Calculated properties

When hexagonal tungsten carbide (No. 187) (structure type WC, equal biaxial tensile strain parallel to (11-20), stress-free along the normal) is calculated with DFT-r2SCAN (remark: not checked against measurements; in r2SCAN an instability sets in before the peak), the ideal biaxial strength (first maximum of the true stress) is 69.0 GPa, the biaxial engineering strain ε_peak corresponding to the peak stress is 14 % and the ideal-strength-to-biaxial-modulus ratio is 0.075.